monoclinic Cr₂NbSe₆ (C2/m) was studied in rVV10, where its lowest optical phonon at the zone centre (negative if imaginary) equals 46.58 cm⁻¹.
Mg3PdCu (Cmcm) was studied in DFT-PBEsol, where its lowest optical phonon at the zone centre (negative if imaginary) equals 57.38 cm⁻¹.
tetragonal Ir₃Nb₂Mg (P4/mmm) was studied in DFT-PBEsol, where its lowest optical phonon at the zone centre (negative if imaginary) equals 75.14 cm⁻¹.
trigonal SrRa₂Po₃ (P3̄m1) was studied in DFT-r2SCAN, where its lowest optical phonon at the zone centre (negative if imaginary) equals 40.83 cm⁻¹.
Within DFT-PBEsol, monoclinic YLuO₄ (Cm) is found to have a lowest optical phonon at the zone centre (negative if imaginary) of 120.2 cm⁻¹.
NbRuNiAl (F-43m) was studied in DFT-PBEsol, where its lowest optical phonon at the zone centre (negative if imaginary) equals 138.7 cm⁻¹.
Ni2AgIn2 (P3m1) was studied in DFT-PBEsol, where its lowest optical phonon at the zone centre (negative if imaginary) equals 90.48 cm⁻¹.
Within DFT-PBEsol, La3PtCu (C2/m) is found to have a lowest optical phonon at the zone centre (negative if imaginary) of 28.00 cm⁻¹.
Within DFT-PBEsol, rhombohedral VTiZr₂N₄ (R3m) is found to have a lowest optical phonon at the zone centre (negative if imaginary) of 141.6 cm⁻¹.
Within DFT-r2SCAN, monoclinic InAu₈ (C2/m) is found to have a lowest optical phonon at the zone centre (negative if imaginary) of 45.27 cm⁻¹.
monoclinic Ga₅Zn₂Ag₄ (C2/m) was studied in PET-OMAD-S (machine-learned potential), where its lowest optical phonon at the zone centre (negative if imaginary) equals 41.99 cm⁻¹.
orthorhombic Ga₂In₃AsSb₄ (Imm2) was studied in MACE-MPA-0+D3(BJ) (machine-learned potential), where its lowest optical phonon at the zone centre (negative if imaginary) equals 36.00 cm⁻¹.
tetragonal RhFe₄Ti₅ (P4/mmm) was studied in DFT-r2SCAN (remark: doubtful), where its lowest optical phonon at the zone centre (negative if imaginary) equals 64.67 cm⁻¹.
Within DFT-PBEsol, tetragonal AlZnSc₂ (P4/mmm) is found to have a lowest optical phonon at the zone centre (negative if imaginary) of 154.3 cm⁻¹.
Within DFT-PBEsol, cubic Ag₂Pd₆B (Fm3̄m) is found to have a lowest optical phonon at the zone centre (negative if imaginary) of 69.41 cm⁻¹.
tetragonal ZnLaAs₂ (P4/nmm) was studied in SevenNet-l3i5 (machine-learned potential), where its lowest optical phonon at the zone centre (negative if imaginary) equals -81.36 cm⁻¹.
tetragonal PdCo₂Fe₂ (I4/mmm) was studied in PET-OMat-S (machine-learned potential), where its lowest optical phonon at the zone centre (negative if imaginary) equals 120.8 cm⁻¹.
Within DFT-PBEsol, orthorhombic Pt₅Cr (Cmmm) is found to have a lowest optical phonon at the zone centre (negative if imaginary) of 96.83 cm⁻¹.
Within PET-OMat-S (machine-learned potential), orthorhombic NbTaV₂O₈ (Immm) is found to have a lowest optical phonon at the zone centre (negative if imaginary) of -91.83 cm⁻¹.
tetragonal Zn₂ScLa (P4/mmm) was studied in PET-OMAD-S (machine-learned potential), where its lowest optical phonon at the zone centre (negative if imaginary) equals 86.83 cm⁻¹.
Within PET-MAD-S 1.6 (machine-learned potential), Zr3Ti2Zn (P4/mmm) is found to have a lowest optical phonon at the zone centre (negative if imaginary) of 85.34 cm⁻¹.
cubic RhMoTaTi (F4̄3m) was studied in DFT-PBEsol, where its lowest optical phonon at the zone centre (negative if imaginary) equals 173.3 cm⁻¹.
Within DFT-PBEsol, tetragonal CaSrBa₂ (P4mm) is found to have a lowest optical phonon at the zone centre (negative if imaginary) of 56.62 cm⁻¹.
Within PET-OMAD-S (machine-learned potential), tetragonal Rh₈Ir (I4/mmm) is found to have a lowest optical phonon at the zone centre (negative if imaginary) of 140.3 cm⁻¹.